DFT results

RbZnAl₂P₃ (space group P4₂/mmc, #131) by r2SCAN -> theoretical density 3.16 g/cm3, decomposition energy ΔEd (compound minus competing phases) 39 meV/atom, cohesive energy of the solid 3.42 eV atom⁻¹
Mg₃MnO₄ (space group I4/mmm, #139) by r²SCAN+U -> theoretical density 4.06 g/cm3, decomposition energy ΔEd (compound minus competing phases) 24 meV/atom
CaAlGeH (space group P3m1) by r²SCAN+rVV10 -> theoretical density 3.33 g/cm3, decomposition energy ΔEd (compound minus competing phases) -1 meV/atom, cohesive energy of the solid 3.65 eV atom⁻¹
Li₃Fe₅O₈ (space group C2/m, #12) by r²SCAN+U -> theoretical density 4.70 g/cm3, decomposition energy ΔEd (compound minus competing phases) 29 meV/atom
KSbSe₂ (space group C2/c, #15) by PBE -> theoretical density 3.78 g/cm3, decomposition energy ΔEd (compound minus competing phases) -28 meV/atom, cohesive energy of the solid 2.92 eV atom⁻¹
caesium metavanadate (space group Imma, #74) by r2SCAN -> theoretical density 3.78 g/cm3, decomposition energy ΔEd (compound minus competing phases) 40 meV/atom, cohesive energy of the solid 5.29 eV atom⁻¹
Rb₂LiScCl₆ (space group Fm3̄m, #225) by r²SCAN+rVV10 -> theoretical density 2.89 g/cm3, decomposition energy ΔEd (compound minus competing phases) -18 meV/atom, cohesive energy of the solid 3.96 eV atom⁻¹
vacancy-ordered double perovskite Rb₂HfI₆ by r²SCAN+rVV10 -> theoretical density 4.89 g/cm3, decomposition energy ΔEd (compound minus competing phases) 8 meV/atom, cohesive energy of the solid 3.28 eV atom⁻¹
Fr₄TlIBr₄ (space group Cm, #8) by r²SCAN+rVV10 -> theoretical density 6.37 g/cm3
Ca₂TiReO₆ (space group C2/m, #12) by r2SCAN -> theoretical density 5.91 g/cm3, cohesive energy of the solid 6.21 eV atom⁻¹
BaSb₂O₄ (space group Pbcn, #60) by r²SCAN+rVV10 -> theoretical density 6.06 g/cm3, decomposition energy ΔEd (compound minus competing phases) 58 meV/atom, cohesive energy of the solid 4.71 eV atom⁻¹
MgZn2P2 (space group P42/nmc) by r2SCAN -> theoretical density 3.75 g/cm3, decomposition energy ΔEd (compound minus competing phases) 50 meV/atom, cohesive energy of the solid 2.72 eV atom⁻¹
TlNiCoSe₂ (space group P4/nmm, #129) by r2SCAN -> theoretical density 7.76 g/cm3, decomposition energy ΔEd (compound minus competing phases) 54 meV/atom, cohesive energy of the solid 3.59 eV atom⁻¹, DOS at the Fermi level 0.50 per eV per atom
Be₂SbF₇ (space group C2/m, #12) by r2SCAN -> theoretical density 3.06 g/cm3, decomposition energy ΔEd (compound minus competing phases) 67 meV/atom, cohesive energy of the solid 4.66 eV atom⁻¹
GaZrS₂ (space group P6₃/mmc, #194) by r2SCAN -> theoretical density 4.57 g/cm3, decomposition energy ΔEd (compound minus competing phases) 218 meV/atom, cohesive energy of the solid 4.75 eV atom⁻¹, DOS at the Fermi level 0.40 per eV per atom
ZrPtGe (space group Pnma, #62) by r²SCAN+rVV10 -> theoretical density 11.71 g/cm3, decomposition energy ΔEd (compound minus competing phases) 28 meV/atom, cohesive energy of the solid 6.47 eV atom⁻¹, DOS at the Fermi level 0.067 per eV per atom